Simulation summary

Crystal & Symmetry & System & Method & Remark & Result \\
\hline
Ti2AlC & P63/mmc & Cl trapped at a vacancy of C, Cl next to 6 Ti, including the vacancy's formation, Cl taken from Cl2 gas, removed C referred to the pure element & r2SCAN & not checked against measurements & E$_{sol}$ (no ZPE) 1.67 eV; heat of solution with zero-point correction 1.72 eV \\
amorphous InGaZnO_x (In/Ga/Zn molar ratio 4/2/3) & - & O vacancy holding one H (charge 0; as H on metal; the missing O was bonded to 2 In and 1 Zn; nearest metals Zn at 1.9 Å, In at 1.9 Å, In at 2.9 Å, In at 2.9 Å and Ga at 3.2 Å) & LAK on r2SCAN geometries & not checked against measurements; a learned potential made the glass; this form is never the stable one in HSE06 & standard deviation σ of the entire In, Ga and H hyperfine pattern in ESR 292.1 mT; standard deviation of the full EPR spectrum due to In, Ga and H hyperfine splittings excluding the largest-contributing nucleus 11.1 mT; spin PR (fraction of the ~170-atom supercell) 0.048 \\
α-gallium(III) nitride & - & nearest-neighbor H$_\text{i}$–Mn$_\text{Ga}$ pair, total magnetization (μB): 4 for q = +1, 5 for q = 0 & HSE06 & from an extrapolated curve; such barriers missed their lab check, and real ones can be far lower & classical barrier to hole trapping by the defect in charge state 0, from configuration-coordinate curves 0.07 eV \\
platinum dialuminide & Fm$\bar{3}$m & unsupported (110) film with a thickness of 1.88 nm, made, number of atomic layers: 9, T: 300 K, transport axis: [1$\bar{1}$0] & PBEsol on rescaled r2SCAN geometries & not checked against measurements & width-normalised ballistic conductance for a chemical potential shift of -0.2 eV 16.7 G₀/nm; width-normalised ballistic conductance for a chemical potential shift of -0.1 eV 16.4 G₀/nm; width-normalised ballistic conductance for a chemical potential shift of +0.1 eV 16.1 G₀/nm; width-normalised ballistic conductance for a chemical potential shift of +0.2 eV 17.3 G₀/nm \\
hydroxylated (101) face of α-cristobalite SiO$_2$ with 4.9 OH nm⁻² present as single silanols & - & band of the O-C stretch of CH bonded to two C and O (mixed with the rock of CH3 bonded to C; the higher in wavenumber of 2 such; one mode per cell) at the reacting site after the step O-SiMe3* + [AlMe2(OiPr)]2 → O-Al2Me3(OiPr)2* + SiMe4 (earlier: SiMe3(NMe2) binds at O-H and loses NMe2 as HNMe2), slab model with a cell area of 1.6 nm² & PBEsol & not checked against measurements; the product may have lower forms & surface-normal component of the infrared intensity per cell 8.3 km/mol \\
hydroxylated wurtzite ZnO(10$\bar{1}$0) slab with surface densities of 3.0 terminal OH, 3.0 bridging OH and 3.0 H$_2$O per nm² & - & Hf atom (in C8H25HfN4; bonded to 4 N, and to O of the surface) of reacted Hf(NMe2)4 (turned into C8H25HfN4 (with H from the slab, on O)), coverage 0.75 × 10¹⁴ cm⁻² & PBEsol ΔSCF on r2SCAN+rVV10 geometries & its lab check passed, but had no case like this; its calibration, in a metal, may not carry over; other products may be lower; less sure for a transition metal in a compound & Hf 4f7/2 BE (vs. E$_{vac}$ of the adsorbate-free surface, one-point calibration to experiment) 19.73 eV \\
gallium zinc oxide (amorphous, 2 Ga per 1 Zn) & - & O atom (bonded to 2 Ga and 1 Zn; 3.12 Å from the defect) at an O vacancy (charge +2; the missing O was bonded to 2 Ga and 2 Zn; nearest metals Ga at 2.1 Å, Zn at 2.2 Å, Ga at 2.4 Å, Ga at 3.5 Å and Zn at 3.5 Å) & r2SCAN & not checked against measurements; a learned potential made the glass; includes a lasting rearrangement of the glass; without the cell's charged background, about 0.2 eV higher per unit of positive charge; with the core hole its sign may differ & initial-state O 1s core-level shift (CLS) from the mean O binding energy in the defect-free film -0.31 eV; defect-induced initial-state shift in the O 1s binding energy of the same atom 0.20 eV \\
V_O near the orthorhombic HfO$_2$(100)/amorphous Al$_2$O$_3$ interface & - & 1.0 Å into the amorphous Al2O3 from interface 2, at a site bonded to 2 Al + 1 Hf, Fermi level at the VBM of orthorhombic HfO2, against O2 molecules & r2SCAN & one site in one model; not checked against measurements & defect formation energy in charge state +1 3.65 eV; defect formation energy in charge state 0 6.72 eV \\
amorphous La2Si2O7 & - & reaction La-O + NH3 → La-NH2 + H-O of one molecule with one La-O bond, at one 2.43 Å bond picked as typical, with the attacked La bonded to 8 O, and the leaving O to 1 Si and 2 La at angles of 108° and 157° to the bond & transition-state theory on r2SCAN+rVV10 & not checked against measurements; a learned potential made the glass; other bonds change too; a higher saddle may lie on the way; no tunnelling or back reaction & log10(A/s⁻¹) at 25 °C (ZPE term included in A) 15.1; log10(A/s⁻¹) at 400 °C (ZPE term included in A) 13.9; log10(A/s⁻¹) at 900 °C (ZPE term included in A) 13.6 \\
beta-gallium(III) oxide & - & Se$_\text{O}$ center, O site in a shell of 3 Ga, mean radius 1.91 Å, charge states +1 and 0 with net moments of 1 μB and 0 μB respectively & DD-r2SCAN & one charge is never the lowest (negative U) & charge-state transition level (+1/0) referenced to the VBM 2.09 eV; donor ionization energy (+1/0) 3.45 eV \\
wurtzite aluminum nitride & - & nearest-neighbor Li$_\text{Al}$–Hf$_\text{Al}$ pair, charge 0, spin 1/2, about C1 symmetry, nucleus: Al with 4 N at 1.87 to 1.89 Å, 1.89 Å from the atom with the most spin, the higher in isotropic coupling's size of 2 such & HSE06 & - & e²qQ/h of ²⁷Al 3.94 MHz; η$_{EFG}$ 0.75; spin density integrated over the atom's Voronoi cell -0.002 electrons; s contribution to the site's PAW-sphere spin magnetisation -0.003 electrons; p-orbital spin population in the atom's PAW sphere -0.005 electrons; N$_d$↑ − N$_d$↓ in the atom's PAW sphere 0.004 electrons \\
polar orthorhombic hafnia & Pca2$_1$ & N$_\text{O}$ center, 3-fold Hf-coordinated O site, mean distance 2.10 Å, total magnetic moment 1 μB for q = +2 and 0 μB for q = +1, metastable configuration for q = +2 & r2SCAN & from an extrapolated curve; such values missed their lab check & Franck–Condon relaxation energy in charge state +2 after a vertical transition from charge state +1 1.18 eV; Huang–Rhys S of the final charge state +2 after a vertical transition at the geometry of charge state +1 33 \\
gaseous GeEtCl & - & name: chloro(ethyl)germanium & binary-encounter-Bethe (BEB) theory on G0W0 levels//ωB97X-D3(BJ) & this method missed its lab check & maximum total electron-impact ionization cross section 13.5 Å² \\
gallium zinc oxide (amorphous, 1 Ga per 5 Zn) & - & Ga atom (with a share of the trapped electrons; neighbours O at 1.88, 1.89 and 1.97 Å; nearest metal Zn at 2.38 Å; 4.63 Å from the defect) at an O vacancy holding one H (charge -1; as H on metal; the missing O was bonded to 1 Ga and 3 Zn; nearest metals Ga at 1.7 Å, Zn at 1.8 Å, Zn at 2.3 Å, Zn at 2.6 Å and Zn at 3.1 Å) & r2SCAN & a learned potential made the glass; it may ionize in a larger cell; metals trap two of the electrons, and in HSE06 such forms are almost never as stable as charge +1 & defect-induced increase in the s-electron population of the atom's sphere 0.14 \\
the aqueous cleavage of the Si-O bond of Si(OSiH3)(OH)2-OSiH3 (a cluster model of SiO2) by H3PO4 & - & 6 further explicit waters, etchant at 1 mol/L, associative path & PBE0-D3(BJ)/SMD//B3LYP-D4 & this method missed its lab check & effective activation Gibbs energy at 25 °C (maximum rise above the lowest preceding minimum, reactants included) 71.0 kJ mol⁻¹; per-bond log10 TST rate (rate in s⁻¹) for 1 M etchant at T = 25 °C 0.4 \\
aqueous cleavage of the Si-O bond of SiH2(SiH3)-OH (a cluster model of silicon) by acid hydrolysis with H3O⁺ & - & microsolvated by 3 extra waters, 1 mol/L etchant, associative route & ωB97M-V/SMD//B3LYP-D4 & this method missed its lab check; the change with temperature is unreliable; probably too high, as the hydronium must stay beside the bond & effective activation Gibbs energy at 80 °C (maximum rise above the lowest preceding minimum, reactants included) 57.8 kJ mol⁻¹; per-bond log10 TST rate (rate in s⁻¹) for 1 M etchant at T = 80 °C 4.3; effective activation Gibbs energy at 160 °C (maximum rise above the lowest preceding minimum, reactants included) 70.8 kJ mol⁻¹; per-bond log10 TST rate (rate in s⁻¹) for 1 M etchant at T = 160 °C 4.4 \\
vapor-phase SiHCl insertion into a bond of RhCl3 producing Rh(SiHCl2)Cl2 & - & - & transition-state theory with Eckart tunneling on PW6B95-D3(BJ)//ωB97X-D3(BJ) & the same calculation in ωB97M-V missed its lab check on rates; in ωB97M-V at 300 °C it's limited by collisions, so only an upper bound; a ground state's spin is unsure; overstated, as the saddle lies below the reactants; may be far slower at low pressure & log10 k$_{HPL}$ at 100 °C (k in cm³/molecule/s) -9.5; log10 k$_{HPL}$ at 200 °C (k in cm³/molecule/s) -9.5; log10 k$_{HPL}$ at 300 °C (k in cm³/molecule/s) -9.4; log10 k$_{HPL}$ at 400 °C (k in cm³/molecule/s) -9.4 \\
the reaction Ni(Me-amd)2* → Ni(Me-amd)* + Me-amd* on Al/Ni-terminated NiAl(110) precovered with 21.9 Ni per nm² & - & 1.64 nm² cell, Me-amd: N,N'-dimethylacetamidinate & optB88-vdW//rev-vdW-DF2 & the same calculation in rev-vdW-DF2 missed its lab check on clean surfaces' barriers; DFT didn't follow the whole path & transition-state level on the energy profile, with the gas-phase reactant as zero -4.22 eV \\
tetragonal PTO & P4mm & Pd$_\text{i}$ center & r2SCAN & the spin is unsure; a lower state may be missing & number of unpaired electrons in the +2 charge state 0.0; number of unpaired electrons in the +1 charge state 1; number of unpaired electrons in the 0 charge state 0.0; on-site magnetic moment of Pd in the +1 charge state, integrated over the PAW sphere 0.62 μ_B \\
trimolybdenum silicide & Pm$\bar{3}$n & Y diffusion via vacancies, substituting for Mo, as a complex with a vacant Mo site & r2SCAN & - & Q$_{Bader}$(Y), lowest-energy state 1.48 e; local magnetic moment on Y in the most stable configuration 0 μ_B; relaxation volume in the lowest-energy state 2.0 Å^3; nearest yttrium-silicon separation in the lowest-energy state 2.69 angstrom; nearest yttrium-molybdenum separation in the lowest-energy state 2.91 angstrom \\
initially bare ZrN(100), after adsorbing 4.8 F per nm² & - & reaction F(g) → F(surface), 0.84 nm² cell & r2SCAN+rVV10 & not checked against measurements & mean energy change of the reaction on going from zero to this coverage -6.02 eV \\
amorphous In-Zn oxide (In:Zn = 5:1) & - & In atom (bonded to 5 O; 3.66 Å from the defect) at interstitial H (charge +1; as a hydroxyl; nearest metals Zn at 2.3 Å, In at 2.4 Å, In at 2.4 Å, In at 2.6 Å and In at 3.7 Å) & LAK on r2SCAN geometries & such values missed their lab check, which had only other elements; a learned potential made the glass; the sign means little, as η is near 1 & ¹¹⁵In NMR quadrupolar coupling parameter C_Q 325 MHz \\
silicon carbide & P6$_3$mc & iron replacing silicon at the carbon-core 30° Shockley partial basal dislocation, 4H polytype, Burgers vector 1/3⟨1-100⟩, line along ⟨11-20⟩, glide plane (0001), core structure: glide set, with its core atoms paired along the line, one defect per 12.3 Å of line & HSE06 on r2SCAN geometries & the same calculation in r2SCAN missed its lab check in Si & defect–dislocation interaction energy at defect charge q = -1, with attraction counted as positive 0.81 eV; defect–dislocation interaction energy at defect charge q = 0, with attraction counted as positive 1.37 eV \\
cuprite (copper(I) oxide) & - & H$_\text{i}$ center, total magnetic moment 0 μB for q = +1 and 1 μB for q = 0, metastable configuration at q = 0 & HSE06 & such energies were too low in their lab check & E$_{abs}$ for electron photoemission to the conduction band from q = 0 (vertical) 1.38 eV; vertical emission energy for radiative hole capture at charge state 0 0.65 eV \\
Al substituting for Si at the tetragonal MoSi$_2$(110)/Ti-terminated TiN(111) coincidence interface & - & on the most loosely packed Si site, 0.71 nm²/solute, 4:9 matched surface cells, rotated 0.1°, TiN strained by 0.9%/0.6% & r2SCAN & not checked against measurements; an idealized interface, with no sites tried inside the TiN & energy change on moving the solute from a substitutional site in bulk MoSi$_2$ to the segregation site 0.06 eV \\
PH$_2$ on Co/Si-terminated CoSi$_2$(110) & - & - & rev-vdW-DF2 & - & shortest P–Co bond length between adsorbate and surface 2.19 angstrom; shortest P–Si bond length between adsorbate and surface 2.27 angstrom; P–H bond length in the adsorbate 1.42 angstrom \\
wurtzite-phase CdS (P6_3mc) with an In concentration of 5.5×10²⁰ cm⁻³ (2.78% of the Cd sites) & - & neutral dopant repeated periodically, cell clamped at the dopant-free r2SCAN+rVV10 lattice, SO coupling ignored & HSE06 on r2SCAN geometries & this method missed its lab check & calculated band gap change of the undoped host at the same electron concentration in a jellium background -0.070 eV; absorption-edge blueshift for the pristine host with as many added electrons and a uniform compensating background 1.053 eV; optical mass of the pristine host at the same free-electron density with compensating jellium 0.354 m_e; bare plasma energy of the jellium-doped host at the same electron density 1.47 eV \\
fluorosilicate glass (SiOF) with 7% F (modelled as Si36F8O68) & - & reaction Si-O + H2S → Si-SH + H-O of one molecule with one Si-O bond, at one 1.62 Å bond picked as typical, with the attacked Si bonded to 4 O, and the leaving O to 2 Si at an angle of 142° to the bond & rev-vdW-DF2 on r2SCAN+rVV10 geometries & not checked against measurements; the glass is a bond-switching model & initial-state energy (molecule next to the bond) referenced to the free gas and the bare glass -0.44 eV \\
Al-doped monoclinic ZrO$_2$ (P21/c) with Al on 12.5% of cation sites and charge-compensating vacancies on 3.12% of O sites & - & in-plane cell vectors of the polar phase's (001) plane scaled by +2% biaxial strain, own orientation of lowest energy, one special quasi-random Zr$_{28}$Al$_4$O$_{62}$ cell & r2SCAN+rVV10 & - & unit-cell volume per cation site 34.52 Å^3; mean of the two in-plane normal stresses (positive in tension) 1.4 GPa \\
the reaction Pt(cyclo[CH2CH2CHCHCH2CHCHCH])(CH3)2* → Pt(CH3)2* + cyclo[CH2CH2CHCHCH2CHCHCH]* on Pt(111) & - & - & harmonic transition-state theory on rev-vdW-DF2 & this method missed its lab check on barriers & log10 of the reverse reaction rate per site in s⁻¹ at unit coverages and 300 °C 3.7 \\
amorphous InGaZnO_x (In/Ga/Zn molar ratio 5/1/6) & - & 6 Ga atoms, quenched sample no. 6, free of defects & LAK on r2SCAN geometries & such values missed their lab check; a learned potential made the glass & mean absolute ⁷¹Ga quadrupolar coupling constant C_Q over all sites 17.1 MHz; ⟨abs(C_Q)⟩ of ⁷¹Ga over the 5 sites with 4 Ga–O bonds each 17.1 MHz \\
rutile (titania) & - & nearest-neighbor F$_\text{O}$–F$_\text{O}$ pair, charge 0, spin 1, about C2 symmetry, nucleus: O with 3 Ti at 1.87 to 2.03 Å, 2.03 Å from the atom with the most spin, mean of 2 alike & PBEsol on HSE06 geometries & - & ¹⁷O isotropic hyperfine coupling constant 1.88 MHz; anisotropic ¹⁷O hyperfine coupling constant b (A∥ = a + 2b) -0.92 MHz; spin density integrated over the atom's Voronoi cell 0.011 electrons \\